Calculated properties

Within ωB97M-V//ωB97X-D3(BJ), gas-phase ligand exchange between RhCl(PF3)2 and Si2H6 to form RhH(PF3)2 and SiH3SiH2Cl (remark: not checked against measurements) is found to have a ΔH of reaction at 298 K of 5.1 kJ mol⁻¹, a ΔGr at 1 bar and 100 °C of -2.8 kJ mol⁻¹, a ΔGr at 1 bar and 200 °C of -5.2 kJ mol⁻¹, a ΔGr at 1 bar and 300 °C of -7.8 kJ mol⁻¹ and a ΔGr at 1 bar and 400 °C of -10.3 kJ mol⁻¹. the first transition state in the aqueous cleavage of the Si-N bond of Si(NH2)2(OH)-NHSiH3 (a cluster model of silicon nitride) by two HF (3 further explicit waters, etchant at 1 mol/L, its parts already together, associative path; at this point: Si-F forms) was studied in ωB97M-V/SMD//B3LYP-D4, where its Wiberg bond index of the Si–N bond to the leaving group equals 0.82, its intrinsic atomic orbital partial charge on the central silicon atom equals 1.82 e, its IAO partial charge of the leaving nitrogen atom equals -1.18 e and its Wiberg index for the partially formed Si-F bond equals 0.14. Within LAK on r2SCAN geometries, an O atom (bonded to 4 Zn; 2.86 Å from the defect) at an O vacancy holding one H (charge -1; as H on metal; the missing O was bonded to 1 In, 1 Ga and 1 Zn; nearest metals Ga at 1.4 Å, In at 1.7 Å, Zn at 2.2 Å, Zn at 3.3 Å and In at 3.5 Å) in amorphous InGaZnO4 (remark: such values missed their lab check; a learned potential made the glass; metals trap two of the electrons, and in HSE06 such forms are almost never as stable as charge +1) is found to have a ¹⁷O quadrupole coupling constant (C_Q) of 2.34 MHz. a proton bound to O at the 180° domain wall on (11-20) in R3c LiNbO3 (Y wall, defect charge +1, fractional position (0.875, 0.25, 0.625) in the non-polar parent's rhombohedral cell, areal density one defect per 82 Å²) was studied in LDA on r2SCAN+rVV10 geometries (remark: not checked against measurements; uncorrected for its images' field, which can attract the wall), where its Eb (wall step through the defect, easier direction) equals 0.022 eV, its Ea for the wall step through the defect, harder direction equals 0.112 eV, its highest overall energy barrier for domain-wall motion past the defect in the easier direction equals 0.613 eV and its overall energy barrier for the domain wall to pass the defect, harder direction equals 0.669 eV. Slip by 1/2[1-10] on (111) in BAs (F-43m) (in the shuffle set, under 2% compressive biaxial strain in the plane) was studied in PBEsol on r2SCAN geometries (remark: not checked against measurements), where its unstable stacking-fault energy, relaxed only along the normal equals 2928 mJ/m². Within DFT-r2SCAN, H in an interstitial position in β-Si3N4 (total spin moment of 1 μB in the 0 charge state and 0 μB in the -1 charge state, with a metastable structure in the -1 charge state) (remark: one charge is never the lowest (negative U)) is found to have a ΔQ in the one-dimensional configuration coordinate diagram (0/-1) of 2.93 amu^½ Å and a maximum displacement of any atom between the q = 0 and q = -1 geometries of 0.73 Å. Within PBEsol on rescaled r2SCAN geometries, F trapped at a vacancy of Hf in HfN (Fm-3m) (remark: not checked against measurements) is found to have a common logarithm of the vacancy content per matrix atom that puts half of the F in F–vacancy complexes at 100 °C of -23.3, a common logarithm of the vacancy content per matrix atom that puts half of the F in F–vacancy complexes at 400 °C of -13.5 and a common logarithm of the vacancy content per matrix atom that puts half of the F in F–vacancy complexes at 800 °C of -8.9. Within HISS, Zn on In's site with added H near the interface of amorphous Al2O3 on bixbyite In2O3(001) (3.9 Å into the bixbyite In2O3 from interface 1) (remark: one site in one model; not checked against measurements) is found to have an energy released on binding a free H atom, with the defect in charge state +1 both before and after of 4.30 eV, an energy released on binding a free H atom, with the defect in charge state 0 both before and after of 5.03 eV, an energy released on capturing an isolated hydrogen atom from vacuum (EF − EV = 0 in bixbyite In2O3) of 5.65 eV, a BE w.r.t. free H atom (positive = bound, midgap EF in bixbyite In2O3) of 4.67 eV and an energy released on binding a free H atom with the Fermi level at the bottom of the conduction band of bixbyite In2O3 of 2.89 eV. The hop of a single Ag impurity into an adjacent Cu vacancy in Cu (Fm-3m) (migration path of 2.53 Å, initial-to-final site vector (0, 0.5, 0.5) in crystal coordinates) was studied in RPBE + a wind-force scattering model (remark: the same calculation in r2SCAN missed its lab check), where its electromigration wind-force coefficient K, Z*_wind × ρ, with j parallel to the jump vector (negative = force in the direction of electron flow) equals -42 μΩ-cm. An In atom (neighbours O at 2.07, 2.11, 2.12, 2.18 and 2.19 Å; nearest metal In at 3.08 Å; 4.95 Å from the defect) at an O vacancy (charge +1; the missing O was bonded to 2 In and 2 Zn; nearest metals Zn at 2.2 Å, In at 2.2 Å, In at 2.3 Å, Zn at 2.5 Å and Zn at 3.5 Å) in amorphous In-Ga-Zn-O (In:Ga:Zn = 2:1:1) was studied in LAK on r2SCAN geometries (remark: not checked against measurements; a learned potential made the glass; it may ionize in a larger cell; the isotropic part lacks core polarization; this form is never the stable one in HSE06), where its Fermi contact term for ¹¹⁵In equals 80.0 MHz, its ¹¹⁵In hyperfine coupling tensor principal component (smallest in magnitude) equals 78.0 MHz, its principal value of A(¹¹⁵In) with the second-largest magnitude equals 78.0 MHz and its ¹¹⁵In hyperfine coupling tensor principal component (largest in magnitude) equals 83.0 MHz. Within LAK on r2SCAN geometries, an O atom (bonded to 4 Zn at 1.95 to 2.03 Å) in amorphous oxide of In and Zn in the atomic ratio 1:2 (quenched structure 2, no defects) (remark: such values missed their lab check; a learned potential made the glass) is found to have a ¹⁷O quadrupole coupling constant (C_Q) of 2.31 MHz. Within transition-state theory on optB88-vdW//r2SCAN+rVV10, the reaction O-H* + MoO2Cl2 → O-MoO2Cl* + HCl at a full inhibitor layer of benzenethiol (bound by PhSH + OH* → C6H5S* + H2O; 2.7 per nm²), less one molecule per cell, on amorphous Al2O3 film surface with an areal OH density of 7.2/nm² (10 Pa gas pressure, 1.11 nm² cell) (remark: not checked against measurements; one patch of a glass that a learned potential made; the slab has a lower form; with estimated vibrations) is found to have a common logarithm of the net per-site reaction rate in s⁻¹ at 250 °C, competition from other reactions ignored of -1.4, a common logarithm of the net per-site reaction rate in s⁻¹ at 400 °C, competition from other reactions ignored of -1.1 and a common logarithm of the net per-site reaction rate in s⁻¹ at 550 °C, competition from other reactions ignored of -0.9. one Cr atom on substrate-free monolayer 1H-MoSe2 with an isolated O_Se point defect in the top Se sublayer (TS for passing through the sheet) was studied in r2SCAN+rVV10, where its z (mid-plane of the sheet = 0) equals -0.20 Å, its Bader partial charge of chromium equals 0.92 e, its Hirshfeld spin moment of Cr equals 2.00 μB, its net magnetic moment (spin) equals 2 μB, its r_min(Cr–O) equals 2.15 Å and its r_min(Cr–Se) equals 2.39 Å. an adlayer of C2H4 on Si-terminated MnP-type RhSi(011) (axes b < a < c) (1.58 nm² cell) was studied in RPBE//rev-vdW-DF2 (remark: not checked against measurements), where its mean energy of adsorption per adsorbed species at 0.6 nm⁻² (more negative = stronger binding, zero = unbound) equals -0.53 eV, its mean energy of adsorption per adsorbed species at 4.4 nm⁻² (more negative = stronger binding, zero = unbound) equals -0.25 eV and its mean energy of adsorption per adsorbed species at 5.1 nm⁻² (more negative = stronger binding, zero = unbound) equals -0.26 eV. Within LDA + Landauer transport, Co at the Σ9 (114)[1-10] symmetric tilt grain boundary in bcc W (substituting for W, 1.17 solute atoms per nm²) (remark: the same calculation in r2SCAN missed its lab check on pure metals' clean boundaries; the functionals differ widely on the added resistance; what a magnetic solute adds depends strongly on the functional; the functionals differ on the solute's moment; may not be converged; its magnetic state is unsure) is found to have a specific resistance, ↑ spin channel only of 2.51 fΩ m² and a spin-down RA product of 2.51 fΩ m². Within harmonic transition-state theory on r2SCAN+rVV10//rev-vdW-DF2, the reaction Ti(cyclo[CCHCHCHCHCH])(C6H6)* → Ti(C6H6)* + cyclo[CCHCHCHCHCH]* on N/Ti-terminated TiN(100) (remark: the same calculation in rev-vdW-DF2 missed its lab check on barriers) is found to have a log10 of the forward rate constant in s⁻¹ at 200 °C of -1.1, a log10 of the forward rate constant in s⁻¹ at 300 °C of 1.4, a log10 of the forward rate constant in s⁻¹ at 400 °C of 3.1 and a log10 of the reverse rate constant in s⁻¹ at 300 °C, per site at unit coverages of 11.7. adsorbed CH4 on ε-TaN(10-11) (N termination) was studied in rev-vdW-DF2, where its minimum adsorbate–surface C–Ta distance equals 2.68 Å, its minimum adsorbate–surface H–Ta distance equals 2.24 Å and its d_max(C-H) within the adsorbate equals 1.12 Å. The initial uptake of tricarbonyl(trimethylenemethane)ruthenium after the inhibitor acetylacetone (enol) (100 Pa; a layer with a one-molecule gap in each cell wherever it stays) on clean Ru(0001) vs. AlN(0001) with 75% of the surface Al atoms terminated by NH2 and 25% by NH3 (partial pressure of the precursor: 10 Pa) was studied in transition-state theory on r2SCAN+rVV10 (no better than guessing on published processes) (remark: this method missed its lab check on sticking probabilities; first steps on ideal surfaces, not a film's selectivity; this approach missed its lab check on selectivity; uptake on AlN may be too low; uptake on Ru(0001) is rough), where its base-10 logarithm of the uptake rate on Ru(0001) relative to AlN at 150 °C equals 19.8, its base-10 logarithm of the uptake rate on Ru(0001) relative to AlN at 250 °C equals 16.7 and its base-10 logarithm of the uptake rate on Ru(0001) relative to AlN at 350 °C equals 14.5. A surface Ir atom (bonded to 9 Ir, and to S of the adsorbate; 0.1 Å above the adsorbate-free surface's top heavy atom) beside intact adsorbed MeSH on pristine Ir(111) (surface coverage 0.98 nm⁻²) was studied in r2SCAN+rVV10, where its shortest Ir–Ir bond equals 2.73 Å, its length of the longest iridium–iridium bond equals 2.76 Å and its interatomic distance of the Ir-S bond (substrate to adsorbate) equals 2.31 Å. An ordered monolayer of the phosphonic acid C12H27O3P (R-PO(OH)2 → RPO3H* + H*, R = dodecyl, H* on a surface anion) on bare monoclinic HfO2(001) (3.79 molecules per nm², 1 per cell) was studied in rev-vdW-DF2 (remark: this kind of calculation missed its lab check; such changes were mostly too negative; includes a rearrangement of the surface), where its Φ_coated − Φ_uncoated (step in E_vac at zero band bending) equals -1.57 eV. SiCl3OC(CH3)(CHC(CH3)(O))/NiSi(111) (Ni/Si termination) was studied in RPBE//rev-vdW-DF2 (remark: the same calculation in rev-vdW-DF2 missed its lab check; a lower, chelated state may have been missed), where its energy of adsorption (negative = exothermic) equals -0.33 eV and its formation energy against CH4(g), H2O(g), SiH4(g), HCl(g) and H2(g) equals 3.71 eV. The reaction In* + F* + H(Me2amd)(g) → In(Me2amd)* + HF(g) (Me2amd = N,N'-dimethylacetamidinate) at a top In atom (originally bonded to 6 F) on (01-12) surface of InF3 (surface area of 1.17 nm² per cell) was studied in HSE06-D3(BJ)//r2SCAN+rVV10 (remark: not checked against measurements), where its reaction energy for uptake of the ligand equals -0.79 eV. An O atom (neighbours Ga at 1.94 Å (which has 4 O), Ga at 1.94 Å (4 O), Zn at 2.11 Å (4 O), In at 2.24 Å (5 O); 3.72 Å from the defect) at an O vacancy (charge +2; the missing O was bonded to 2 In, 1 Ga and 1 Zn; nearest metals Ga at 2.1 Å, In at 2.3 Å, Zn at 2.5 Å, In at 2.7 Å and Ga at 3.6 Å) in amorphous In-Ga-Zn-O (In:Ga:Zn = 1:3:2) was studied in r2SCAN with half a core hole (remark: such values missed their lab check; a learned potential made the glass; includes a lasting rearrangement of the glass), where its O K-edge NEXAFS onset shift referenced to the same atom without the defect equals 0.74 eV and its O K-edge absorption centroid shift relative to the same atom without the defect equals -0.01 eV. a shorted FeCAP made of (001)-oriented Pca21 Hf0.5Zr0.5O2 and Nb(110) electrodes (single-domain cation-ordered film of 8 cation layers, sharp interfaces, bcc Nb electrodes strained to the film lattice, P relative to cubic fluorite) was studied in PBEsol on r2SCAN+rVV10 geometries (remark: the same calculation in HSE06 missed its lab check), where its electron Schottky barrier height with polarization pointing away from the interface equals 0.93 eV, its electron Schottky barrier height with polarization pointing toward the interface equals 0.74 eV, its p-type Schottky barrier with polarisation pointing away from the interface equals 3.13 eV and its φBp at the interface where P points from the film into the electrode equals 3.32 eV.